First-principles data

[PET-MAD-S 1.6 (machine-learned potential)] InGaN2 (Cm), -4.5% uniaxial strain along [001]: E(ε) − E(0) = 17.32 meV/atom, uniaxial normal stress (compression negative) = -9.022 GPa
[DFT-PBE] monoclinic ordered InGa₀.₅Al₀.₅O₃ (Cm), +2% biaxial strain in the (001) plane: longest Ga–X distance (X = first-shell neighbor) = 2.256 Å, out-of-plane strain normal to (001) = -0.802 %